First-principles data

Task: estimate the r2SCAN result for an Ag-for-Ti substitution (Ag_Ti) in α-PbO2-type TiO2 (1 in 8).
Answer: net spin moment of the cell 1 μB and largest spin moment on one atom 0.348 μB

Q: What does HSE06 give for a neutral Cd vacancy (site 4 of 5) in Cd5ZnSTe5 in P3m1 (36-atom cell) (remark: doubtful)?
A: The net spin moment of the cell is 0.000 μB.

Q: What does r2SCAN+D3(BJ)-ATM give for a neutral Br vacancy in Fr2PdBr6 in Fm-3m (36-atom cell)?
A: The net spin moment of the cell is 1 μB and the largest spin moment on one atom is 0.448 μB.

Task: estimate the HSE06 result for the neutral O vacancy (V_O) in LaFe4Cu3O12 in No. 204 (40-atom cell) (remark: doubtful).
Answer: net spin moment of the cell 30 μB and largest spin moment on one atom 4.046 μB

Task: estimate the PBEsol result for an Al-for-Si substitution (Al_Si) in Fe4IrCoSi2 in No. 115 (1 in 8).
Answer: net spin moment of the cell 37.71 μB and largest spin moment on one atom 2.716 μB

Task: estimate the PBEsol result for a Mo-for-Ti substitution (Mo_Ti) in ilmenite NiTiO3 (12.5% Mo) (remark: not the ground state).
Answer: net spin moment of the cell 14 μB and largest spin moment on one atom 1.492 μB

Task: estimate the r2SCAN+D3(BJ) result for V substituting for Sn in 1T-SnSe2 in P-3m1 (25% V) (remark: doubtful: the moment doesn't fit the electron count, so bands are partly filled on this k-mesh).
Answer: net spin moment of the cell 1.594 μB and largest spin moment on one atom 1.631 μB

Task: estimate the r2SCAN+rVV10 result for an Au-for-Ge substitution (Au_Ge) in β-Ge3N4 in No. 176 (1 in 18).
Answer: net spin moment of the cell 1 μB and largest spin moment on one atom 0.314 μB

Task: estimate the r2SCAN+rVV10 result for a Cu-for-Ni substitution (Cu_Ni) in Ba3NiO4 in No. 167 (1 in 4).
Answer: net spin moment of the cell 7 μB and largest spin moment on one atom 1.397 μB

Q: What does r2SCAN give for a Mn-for-Sc substitution (Mn_Sc) (4-fold site) in Sc3Al3N2O6 in No. 12 (1 in 6)?
A: The net spin moment of the cell is 4 μB and the largest spin moment on one atom is 3.427 μB.

Task: estimate the HSE06+D3(BJ) result for a Sb-for-Te substitution (Sb_Te) (site 2 of 3) in VPt3Se5Te3 in No. 156 (1 in 9).
Answer: net spin moment of the cell 5.346 μB and largest spin moment on one atom 1.933 μB

Task: estimate the PBEsol result for the neutral Se vacancy (V_Se) (next to 3 Ca, 1 Mn and 2 Sn) in Ca2MnSnSe4 in No. 10 (32-atom cell) (remark: doubtful: the moment doesn't fit the electron count, so bands are partly filled on this k-mesh).
Answer: net spin moment of the cell 19.83 μB and largest spin moment on one atom 4.440 μB

Task: estimate the r2SCAN0 result for a F-for-O substitution (F_O) in FrCuO in No. 63 (12.5% F) (remark: doubtful).
Answer: net spin moment of the cell 0.000 μB and largest spin moment on one atom 0.000 μB

Q: What does mBJ give for a vanadium-for-Zn substitution in rock-salt ZnO in No. 225 (6.25% V)?
A: The net spin moment of the cell is 3 μB and the largest spin moment on one atom is 2.699 μB.

Task: estimate the PBEsol result for a P-for-S substitution (P_S) in BeZnS2 in No. 115 (1 in 16) (remark: doubtful: the moment doesn't fit the electron count, so bands are partly filled on this k-mesh).
Answer: net spin moment of the cell 0.778 μB and largest spin moment on one atom 0.193 μB

Task: estimate the PBEsol result for Zn substituting for Cu in MgCu2F8 in I422 (1 in 8).
Answer: net spin moment of the cell 1 μB and largest spin moment on one atom 0.230 μB

Q: What does PBEsol+D3(BJ) give for a Ba-for-Cs substitution (Ba_Cs) (site 2 of 2) in Cs3As2Cl9 in No. 164 (1 in 6)?
A: The net spin moment of the cell is 1 μB and the largest spin moment on one atom is 0.387 μB.

Q: What does PBEsol+SOC give for Ga substituting for Mn in CaMnF6 in Fm-3m (1 in 4) (remark: doubtful: the moment doesn't fit the electron count, so bands are partly filled on this k-mesh)?
A: The net spin moment of the cell is 8.701 μB, the largest spin moment on one atom is 2.495 μB and the largest orbital moment on one atom, in size is 0.081 μB.

Task: estimate the r2SCAN+rVV10 result for a neutral interstitial O atom (O_i) in KMnF4 in No. 14 (24-atom cell).
Answer: net spin moment of the cell 16 μB and largest spin moment on one atom 3.417 μB

Q: What does HSEsol give for a neutral O self-interstitial (O_i) in PrBi2O4Br in No. 123 (32-atom cell) (remark: doubtful)?
A: The net spin moment of the cell is 7 μB.

Task: estimate the MN15-L result for Mn substituting for Si (site 2 of 4) in 8H-SiC in P63mc (12.5% Mn).
Answer: net spin moment of the cell 3 μB and largest spin moment on one atom 3.551 μB

Task: estimate the HSE06 result for a Cu-for-Zn substitution (Cu_Zn) (site 3 of 4) in MgZn2O3 in No. 38 (1 in 8).
Answer: net spin moment of the cell 1 μB and largest spin moment on one atom 0.754 μB

Q: What does r2SCAN+rVV10 give for a N-for-O substitution (N_O) (site 4 of 7) in Na2ZrGe2O7 in No. 2 (1 in 14)?
A: The net spin moment of the cell is 1 μB and the largest spin moment on one atom is 0.655 μB.

Q: What does r2SCAN+SOC give for a Ba-for-Cs substitution (Ba_Cs) in CsTe in No. 55 (25% Ba)?
A: The net spin moment of the cell is 0.983 μB, the largest spin moment on one atom is 0.250 μB and the largest orbital moment on one atom, in size is 0.029 μB.